Crystal  Symmetry  Functional  Result
Gd2CI  P63/mmc  r2SCAN meta-GGA  imaginary part of the dielectric constant due to interband transitions at 3 eV 8.3; imaginary part of the dielectric constant due to interband transitions at 5 eV 6.1
La₄BiTe₃ (lanthanum bismuth telluride)  I4/mmm  r²SCAN+rVV10  imaginary part of the dielectric constant due to interband transitions at 3 eV 5.9; imaginary part of the dielectric constant due to interband transitions at 5 eV 10
Sc-Ti-Ni compound Sc₅TiNi₆  Immm  r2SCAN meta-GGA  imaginary part of the dielectric constant due to interband transitions at 3 eV 14; imaginary part of the dielectric constant due to interband transitions at 5 eV 9.8
Y-Au-Al compound Y₅Au₄Al  P4/mmm  r2SCAN meta-GGA  imaginary part of the dielectric constant due to interband transitions at 3 eV 8.6; imaginary part of the dielectric constant due to interband transitions at 5 eV 5.7
Rb₄CePa₃S₁₂ (rubidium cerium protactinium sulfide)  Im-3m  r²SCAN+rVV10  imaginary part of the dielectric constant due to interband transitions at 0.5 eV 0.17; imaginary part of the dielectric constant due to interband transitions at 0.75 eV 0.06; imaginary part of the dielectric constant due to interband transitions at 1 eV 0.20; imaginary part of the dielectric constant due to interband transitions at 1.25 eV 1.5; imaginary part of the dielectric constant due to interband transitions at 1.5 eV 2.4; imaginary part of the dielectric constant due to interband transitions at 2 eV 3.2
Y-Ru-Al-Sn compound Y₃RuAl₃Sn₂  P-62m  r2SCAN meta-GGA  imaginary part of the dielectric constant due to interband transitions at 0.5 eV 23; imaginary part of the dielectric constant due to interband transitions at 0.75 eV 24; imaginary part of the dielectric constant due to interband transitions at 1 eV 26; imaginary part of the dielectric constant due to interband transitions at 1.25 eV 20; imaginary part of the dielectric constant due to interband transitions at 1.5 eV 20; imaginary part of the dielectric constant due to interband transitions at 2 eV 17
La₃ZnN (lanthanum zinc nitride)  P4/mbm  r²SCAN+rVV10  imaginary part of the dielectric constant due to interband transitions at 3 eV 6.3; imaginary part of the dielectric constant due to interband transitions at 5 eV 5.6
Ta-W compound TaW₅  C2/m  r2SCAN meta-GGA  imaginary part of the dielectric constant due to interband transitions at 3 eV 20; imaginary part of the dielectric constant due to interband transitions at 5 eV 19